DFT results

| compound | space group | case | functional | remark | result |
|---|---|---|---|---|---|
| Al | Fm-3m | free-standing 2.99 nm thick (100) film, 15 atomic layers, 300 K, current along [001] | RPBE on rescaled r²SCAN geometries | not checked against measurements | ballistic conductance per unit width G/W 54.4 G₀/nm; ballistic conductance normalised to cross-sectional area 1.38 ×10¹⁵ S/m²; ballistic conductance per area normalized to the bulk value 0.905; ratio of electrical conductivity to that of the bulk for a common constant relaxation time 0.855 |
| amorphous SiO₂ film surface with an areal OH density of 4.1/nm² | - | Mo(CO)6 adsorbed on a full inhibitor layer of 2,2,6,6-tetramethyl-3,5-heptanedione (enol) (bound by Hthd + OH* → C11H19O2* + H2O; 1.4 per nm²), 1.45 nm² cell | transition-state theory on r²SCAN+rVV10 | not checked against measurements; one patch of a glass that a learned potential made; the reference layer relaxed to a lower form; the slab has a lower form; with estimated vibrations | Arrhenius Ea for molecular desorption at 250 °C 0.43 eV; log10 of the frequency factor for molecular desorption in s⁻¹ at 250 °C 16.4; common logarithm of k_des in s⁻¹ for the molecularly adsorbed species leaving intact at 150 °C 11.3; common logarithm of k_des in s⁻¹ for the molecularly adsorbed species leaving intact at 250 °C 12.3; common logarithm of k_des in s⁻¹ for the molecularly adsorbed species leaving intact at 350 °C 12.9 |
| orthorhombic ZrSi₂ | Cmcm, orthorhombic | (011) face, outer planes as cut: Si/Si/Zr/Si2 at depths of 0.0/0.4/0.6/1.1 Å, axes: 3.7 × 14.8 × 3.7 Å | RPBE//rev-vdW-DF2 | not checked against measurements; the surface reconstructs far from this termination | surface formation energy (at mid-range chemical potentials) 1.42 J m⁻² |
| CHNH adsorbed on Si-terminated tetragonal WSi2(112) | - | - | r²SCAN+rVV10//rev-vdW-DF2 | the same calculation in rev-vdW-DF2 missed its lab check | E_form (ref. CH₄(g), NH₃(g), H₂(g)) 1.50 eV |
| InGaZnO₄ in the amorphous phase | - | O atom (bonded to 1 In, 1 Ga and 2 Zn; 2.78 Å from the defect) at an O vacancy holding one H (charge -1; as H on metal; the missing O was bonded to 1 In and 3 Zn; nearest metals In at 1.4 Å, Zn at 2.2 Å, Zn at 2.4 Å, Zn at 3.0 Å and In at 3.2 Å) | LAK on r²SCAN geometries | such values missed their lab check; a learned potential made the glass; metals trap two of the electrons, and in HSE06 such forms are almost never as stable as charge +1; includes a lasting rearrangement of the glass | ¹⁷O quadrupole coupling constant (C_Q) 3.44 MHz |
| a bilayer of α-In2Se3 (fourfold side up) on α-In2Se3 (fourfold side down) sliding from AbBcA BaCcB to AbBcA CbAaC stacking | - | sites lettered from the bottom, anions in capitals | DFT (LDA) | not checked against measurements; a layer's own planes slip at some shifts, so it may keep its form only by symmetry | fixed lattice constant (a = a_monolayer) 3.982 Å; Δ(V_vac,top − V_vac,bottom) -81.3 mV; magnitude of ΔP_2D/2 on switching (out-of-plane dipole per unit area) 0.360 pC/m; critical shear stress for interlayer sliding 404 MPa |
| bare copper(111) | - | reaction Hf(NMe2)4 → Hf(NMe2)3* + NMe2* (Hf(NMe2)4 = tetrakis(dimethylamido)hafnium) at a full inhibitor layer of 3-hexyne (bound by hexyne → C6H9* + ½ H2; 2.7 per nm²), 1.48 nm² cell | rev-vdW-DF2//r²SCAN+rVV10 | not checked against measurements | reaction energy to the adsorbed products, relative to the separated reactants 1.31 eV |
| gaseous TaO2H | - | name: hydridodioxotantalum | CCSD(T)//ωB97X-D3(BJ) | not checked against measurements | IE_v 10.69 eV; adiabatic ionization potential with rearrangement of the cation 7.99 eV; EA_vert 2.06 eV; electron affinity (adiabatic) 2.21 eV; anion vertical electron detachment energy (VEDE) 2.36 eV |
| monoclinic HfO2(010) between TiN(001) electrodes with 3.7 more O per nm² | - | Ti atom (bonded to 1 H at 1.92 Å and 5 N at 1.99 to 2.16 Å; bonded to the added H; 2.1 Å into the electrode from the electrode's outer plane) at interstitial H (2.7 Å into the electrode from the electrode's outer plane) in a stack | DFT-r2SCAN | one small model of the interface | ground-state Bader charge of Ti 1.81 e |
| the gas-phase dissociative ionization e⁻ + EtSH → CH2CH2SH⁺ (rearranged) + H + 2 e⁻ | - | parent molecule: ethanethiol | ωB97M-V//ωB97X-D3(BJ) | not checked against measurements | reaction threshold energy from thermochemistry at 0 K 10.90 eV |
| CoSi(100) slab with one Mo atom substituted at the Co site 3.0 Å below its Co/Si-terminated surface | - | - | rev-vdW-DF2 | - | Mo z-coordinate relative to the top atoms of the clean slab (positive towards vacuum) -3.00 Å; off-site displacement of Mo 0.06 Å; closest molybdenum–silicon contact distance 2.38 Å; closest molybdenum–cobalt contact distance 2.69 Å; atoms-in-molecules (AIM) charge of molybdenum 0.05 e; maximum atomic displacement d_max in the host 0.19 Å |
| indium zinc oxide (amorphous, 1 In per 2 Zn) | - | H atom (neighbours Zn at 1.60 Å (which has 3 O), In at 2.25 Å (4 O); nearest O at 2.44 and 2.56 Å) at interstitial H (charge -1; as H on metal; nearest metals Zn at 1.6 Å, In at 2.3 Å, In at 2.5 Å, Zn at 2.8 Å and In at 3.1 Å) | HSE06 on r²SCAN geometries | such values missed their lab check, which had only other elements; a learned potential made the glass; the structure isn't a minimum in HSE06; usually not the lowest form at this charge; includes a lasting rearrangement of the glass | quadrupolar coupling C_Q(²H) 0.048 MHz; electric field gradient asymmetry parameter 0.38 |
| YAu2 | I4/mmm | - | DFT-r2SCAN | not checked against measurements | area fraction of open FS sheets 100 % |
| baddeleyite-type HfO₂ | - | F_{O}-Hᵢ associate, charge +1, spin 1/2, on the O site with 3 Hf at a mean 2.08 Å, about C1 symmetry, nucleus: H with 1 O at 0.98 Å and 1 Hf at 2.34 Å, part of the defect, 2.34 Å from the atom with the most spin | DFT-HSE06 | this charge is never the stable one | isotropic component of the ¹H hyperfine tensor 6.11 MHz; electron–nuclear dipolar coupling A_dip of ¹H (A∥ = A_iso + 2A_dip) 2.12 MHz; ∫(ρ↑ − ρ↓) dV over the atom's Voronoi cell 0.011 electrons; atomic s spin population ρs (PAW sphere) 0.001 electrons |
| Al₀.₆₇Sc₀.₃₃N in the flat-layer P6_3/mmc-type hexagonal structure (planarity imposed), 16.7% of cation sites occupied by B | - | clamped to the wurtzite phase's (0001) plane at -2% biaxial strain, one quasi-random Al24Sc16B8N48 cell | r²SCAN+rVV10 | - | average Bader charge of Al 2.50 e; average Bader charge of Sc 1.87 e; average Bader charge of B 2.25 e; average Bader charge of N -2.25 e |
| CHC* dissociation into CH* and C* on Ir(111) | - | - | rev-vdW-DF2 | - | breaking C–C bond length in the transition state 2.29 Å; ν‡ (magnitude of the imaginary frequency, fixed slab) 171 cm^-1; Q_ads^TS (Bader, net) -0.63 e; ZPE correction to Ea,fwd -0.03 eV |
| an isolated pair of neutral N and Ni atoms | - | lowest electronic state found, head-on collision, by centre-of-mass energy | scalar-relativistic Hartree-Fock | not checked against measurements | distance of closest approach at 10 eV 1.206 Å; distance of closest approach at 30 eV 0.950 Å; distance of closest approach at 100 eV 0.714 Å; distance of closest approach at 300 eV 0.539 Å; distance of closest approach at 1000 eV 0.3649 Å; distance of closest approach at 3000 eV 0.2261 Å |
| Ti(C₂H₄)F₃* decomposition to TiF₃* + C₂H₄* on an Al-terminated γ-TiAl(110) slab | - | - | harmonic transition-state theory on rev-vdW-DF2 | this method missed its lab check on barriers | log10(kf/s⁻¹) at 200 °C 4.6; log10(kf/s⁻¹) at 300 °C 6.1; log10(kf/s⁻¹) at 400 °C 7.1; log10 of the reverse rate coefficient in s⁻¹ per surface site at 300 °C, for unit coverages of the reacting species 11.8 |
| gaseous Ni(EtCp) | - | name: (ethylcyclopentadienyl)nickel | PBE0-D3(BJ)//ωB97X-D3(BJ) | a ground state's spin is unsure | adiabatic ionization potential 6.50 eV |
| vacancy-compensated Ga-doped Pca2₁ Hf₀.₅Zr₀.₅O₂, Ga on 6.25% of cation sites and vacancies on 1.56% of O sites | - | clamped to the polar phase's (001) plane at +1% biaxial strain, in its own lowest orientation, one quasi-random Hf15Zr15Ga2O63 cell | r²SCAN+rVV10 | - | average effective coordination number of O 3.3; average bond length lav of O 2.124 Å |
| P21/c monoclinic phase of HfO₂ with Ca dopants at 6.25% of cation sites and charge-neutralizing O vacancies at 3.12% of sites | - | stress-free, one quasi-random Hf30Ca2O62 cell | HSE06 on r²SCAN+rVV10 geometries | not checked against measurements | top of the occupied states relative to that of the polar Pca2_1 phase, anion-aligned 0.04 eV; E_CBM − E_CBM(polar Pca21 phase), aligned at the anions -0.01 eV |
| acetylacetone (enol) adsorbed on bare cubic TaN(100), distorted | - | coverage 0.65 per nm², intact | r²SCAN+rVV10 | the thin slab distorts; the surface is metastable, as it has a lower form; at best metastable, as a reacted form is lower in r2SCAN+rVV10 | shortest adsorbate–surface C–Ta distance 2.31 Å; shortest adsorbate–surface O–Ta distance 2.08 Å; largest change in d(C–O) from the free to the adsorbed molecule 0.217 Å; largest Δr(C–C) upon adsorption 0.118 Å; largest change in d(O–H) from the free to the adsorbed molecule -0.052 Å |
| B-Ta2O5 | C2/c | Si on Ta's site | r²SCAN with HSE06 band edges | the host's gap is unsure; the carriers probably lie mostly on the host's atoms; this method missed its lab check | (3+/-) defect level above the top of the valence band 1.42 eV; (3+/-) defect level below the bottom of the conduction band 3.32 eV |
| amorphous mixed oxide of indium, gallium and zinc in the atomic proportions 3:1:2 | - | In atom (neighbours O at 2.03, 2.04, 2.08, 2.24 and 2.30 Å; nearest metal Zn at 3.01 Å; 5.35 Å from the defect) at an O vacancy (charge +1; the missing O was bonded to 1 In, 1 Ga and 2 Zn; nearest metals Ga at 1.9 Å, Zn at 2.0 Å, Zn at 2.4 Å, In at 2.6 Å and In at 3.4 Å) | DFT-r2SCAN | not checked against measurements; a learned potential made the glass; this method's Ga and In couplings were 30 to 70% too small in two measured radicals; the isotropic part lacks core polarization; this form is never the stable one in HSE06 | A_iso(¹¹⁵In) 63.2 MHz; weakest principal hyperfine coupling to the indium-115 nucleus 61.5 MHz; principal value of A(¹¹⁵In) with the second-largest magnitude 61.7 MHz; largest-magnitude eigenvalue of the In-115 hyperfine matrix 66.5 MHz |
| wurtzite-structure Al₀.₇₅Sc₀.₂₅N with 16.7% of its cation sites occupied by Gd | - | stress-free, one quasi-random Al28Sc12Gd8N48 cell, single domain | DFT-PBEsol | the same calculation in r2SCAN+rVV10 missed its lab check | piezoelectric charge constant d33 29.6 pm/V; piezoelectric charge constant d31 -11.5 pm/V; piezoelectric charge constant d15 -4.1 pm/V; piezoelectric strain coefficient d33,f of a laterally clamped film, along c 13.83 pm/V |
| adlayer of Me-amd on Al-terminated θ-CuAl2(001) | - | 1.83 nm² cell, Me-amd: N,N'-dimethylacetamidinate | RPBE//rev-vdW-DF2 | not checked against measurements | E_f/adsorbate (mean) at 0.5 per nm², gas references CH₄, NH₃ and H₂ 4.07 eV; E_f/adsorbate (mean) at 1.1 per nm², gas references CH₄, NH₃ and H₂ 4.19 eV; E_f/adsorbate (mean) at 1.6 per nm², gas references CH₄, NH₃ and H₂ 4.28 eV; E_f/adsorbate (mean) at 2.2 per nm², gas references CH₄, NH₃ and H₂ 4.32 eV; E_f/adsorbate (mean) at 2.7 per nm², gas references CH₄, NH₃ and H₂ 4.65 eV; E_f/adsorbate (mean) at 3.3 per nm², gas references CH₄, NH₃ and H₂ 4.95 eV |
| clean RuAl(110) | - | Cl atom (bonded to Al and 2 Ru of the surface; one of 2 alike) of reacted Cl2 (split into 2 × Cl (on Al and Ru)), coverage 1.00 per nm² | PBEsol ΔSCF on r²SCAN+rVV10 geometries | its lab check passed, but had no case like this; other products may be lower | Cl 2p3/2 core-level binding energy relative to EF (calibrated against one experimental peak) 199.03 eV |
| gas-phase ion-pair formation e⁻ + AsMe2(NCO) → AsMe2⁺ + NCO⁻ + e⁻ | - | - | ωB97M-V//ωB97X-D3(BJ) | not checked against measurements | reaction threshold energy from thermochemistry at 0 K 7.76 eV |
| wurtzite AlN with P on 8.33% of the anion sites | - | stress-free, Al48P4N44 cell | DFT (LDA) | the same calculation in r2SCAN+rVV10 missed its lab check | piezoelectric coupling coefficient kt^2 7.4 % |
| clean p(2×2)-reconstructed Ge(100) surface with asymmetric dimers | - | band of the Hf-Cl stretch of Cl bonded to Ge and Hf (one mode per cell) at the reacting site after the step HfCl4 → HfCl3* + Cl*, 1.3 nm² cell | DFT-PBEsol | the product may have lower forms | harmonic vibrational wavenumber ν̃ 303 cm^-1 |
| reaction Ni(CH2CHCH2)Cp(g) + 6 SiH2Cl2(g) → NiSi2(s) + CpH(g) + 4 SiHCl3(g) + CH3CHCH2(g) + 3 H2(g) | - | - | rev-vdW-DF2 | this method missed its lab check, putting depositions too far uphill | ΔEel for the reaction -2.55 eV; thermodynamic driving force as ΔG of reaction at 200 °C, each gas at 1 bar -3.41 eV; thermodynamic driving force as ΔG of reaction at 300 °C, each gas at 1 bar -3.59 eV; thermodynamic driving force as ΔG of reaction at 400 °C, each gas at 1 bar -3.78 eV |
| MoPt2Si3 | Pmc21 | r2SCAN structure, axes a < c < b | LAK | - | specific Sharvin conductance, (001) plane 0.346 ×10¹⁵ S/m²; specific Sharvin conductance, (100) plane 0.315 ×10¹⁵ S/m²; specific Sharvin conductance, (010) plane 0.191 ×10¹⁵ S/m²; specific Sharvin conductance, (110) plane 0.302 ×10¹⁵ S/m²; specific Sharvin conductance, (101) plane 0.352 ×10¹⁵ S/m²; specific Sharvin conductance, (011) plane 0.307 ×10¹⁵ S/m² |